Crystal & System & Theory & Remark & Arrhenius activation energy for molecular desorption (250 °C) [eV] & Base-10 logarithm of the Arrhenius A factor for non-dissociative desorption in s⁻¹ at 250 °C & log10(k$_{des}$/s⁻¹) for molecular desorption at 150 °C & log10(k$_{des}$/s⁻¹) for molecular desorption at 250 °C & log10(k$_{des}$/s⁻¹) for molecular desorption at 350 °C \\
\hline
AlN(0001) with every outermost Al atom capped, 75% by NH$_{2}$ and 25% by NH$_{3}$ & dicarbonyl(methylcyclopentadienyl)(nitrosyl)molybdenum adsorbed, 1.00 nm² periodic slab model & transition-state theory on r2SCAN+rVV10 & not checked against measurements; the polar slab has an unscreened field & 0.59 & 17.7 & 10.7 & 12.0 & 12.9 \\